With SevenNet-0 (machine-learned potential), we obtain for Fe₂PdNi₆ [C2/m] a lowest optical phonon frequency at Γ (imaginary shown as negative) of 88.85 cm^-1.

With PET-OMat-S (machine-learned potential), we obtain for Hf2Al2NbN5 [R-3m] a lowest optical phonon frequency at Γ (imaginary shown as negative) of 80.24 cm^-1.

With GGA-PBEsol, we obtain for Fe6Ga2N [Fm-3m] a lowest optical phonon frequency at Γ (imaginary shown as negative) of 140.3 cm^-1.

With GGA-PBEsol, we obtain for TaW₂Mo₈ [C2/m] a lowest optical phonon frequency at Γ (imaginary shown as negative) of 132.4 cm^-1.

Calculations on ordered Zr₀.₂Ti₀.₈N [I4/mmm] with GGA-PBEsol yield a lowest optical phonon frequency at Γ (imaginary shown as negative) of 139.8 cm^-1.

With EAM (force field), we obtain for FePt₂Pd [Pmmm] a lowest optical phonon frequency at Γ (imaginary shown as negative) of 71.81 cm^-1.

With MACE-MPA-0 (machine-learned potential), we obtain for Zn₂GeAs₃ [Cm] a lowest optical phonon frequency at Γ (imaginary shown as negative) of 56.80 cm^-1.

Calculations on SrMg₂Ag₂ [I4/mmm] with GGA-PBEsol yield a lowest optical phonon frequency at Γ (imaginary shown as negative) of 82.86 cm^-1.

Calculations on MgB2S4 [I4/m] with GGA-PBEsol yield a lowest optical phonon frequency at Γ (imaginary shown as negative) of 54.82 cm^-1, a mean clamped-ion dielectric constant of 5.721, a mean long-wavelength refractive index of 2.392 and an extraordinary minus ordinary refractive index of 0.253.

With GGA-PBEsol, we obtain for Sc3Cu2Hg [P4/mmm] a lowest optical phonon frequency at Γ (imaginary shown as negative) of 71.45 cm^-1.

With AM05, we obtain for CsNa₂As [R3m] a lowest optical phonon frequency at Γ (imaginary shown as negative) of 46.07 cm^-1.

Calculations on LaAuCdAs₂ [P3m1] with HSE yield a lowest optical phonon frequency at Γ (imaginary shown as negative) of 46.66 cm^-1.